MgMoN2 (space group P63/mmc, No. 194), temperature: 300
functional: Boltzmann equation in PET-MAD, on a structure that the potential relaxed and DFT didn't
wave-like tunneling fraction of κL at 300 K from the Boltzmann transport equation with a machine learning potential: 0.0 %
τ_4ph⁻¹/τ_tot⁻¹ for heat-carrying phonons at T = 300 K (machine-learned potential, Boltzmann equation): 3 %
phonon mean-free-path at a normalised accumulated thermal conductivity of 0.5 at 300 K (Peierls–Boltzmann equation, ML interatomic potential): 61.7 nm

Na2ZrS3 (space group C2/m, No. 12), temperature: 300, bands: hse06, carriers: holes, doping: 19
functional: perturbation theory (r²SCAN)
high-frequency dielectric constant used as input to AMSET: 5.5

Sn3S2Br2 (space group C2/m, No. 12)
functional: r²SCAN+rVV10
density: 4.86 g/cc
energy above the convex hull of competing phases: 40 meV/atom
atomization energy per atom: 3.40 eV atom⁻¹

BiSbAs (space group P3m1)
functional: r²SCAN, intrinsic part, bands filled at 300 K
spin Hall conductivity (r2SCAN): 551 ħ/e S/cm
r2SCAN spin Hall conductivity with spin polarization parallel to the spin current: 243 ħ/e S/cm

ZrAs (space group Fm-3m, No. 225)
functional: r2SCAN
logarithmic moment ω_log of the Eliashberg spectral function at the r2SCAN level: 12.5 meV
λL (clean limit, r2SCAN): 45 nm
r2SCAN superconducting coherence length in the clean limit: 72 nm
relative spread of the superconducting gap Δk across the Fermi surface in r2SCAN: 68 %
electron–phonon coupling constant times mean square phonon energy in r2SCAN: 196 meV²

BaGaSn (space group P3m1, No. 156)
functional: r2SCAN
spectral bandwidth of optical hyperbolicity: 0.00 eV
C* value in CIELAB colour space: 11
L* colour parameter: 70
color coordinate a*: 11
b* color value (+ yellow, − blue): -1
smallest principal plasma frequency ħω_p: 3.01 eV

Cu2HgSiTe4 (space group Pmm2, No. 25)
functional: r²SCAN+rVV10
density: 6.48 g/cc
atomization energy per atom: 3.06 eV atom⁻¹
electronic density of states at the Fermi level N(EF): 0.137 per eV per atom
experiment: Cu2HgSiTe4 (tetragonal, I-42m): density 6.5416 g/cm³ (calculated from X-ray cell)

In2NbS2 (space group R3m, No. 160)
functional: optB88-vdW
density: 5.65 g/cc
electronic density of states at the Fermi level N(EF): 0.29 per eV per atom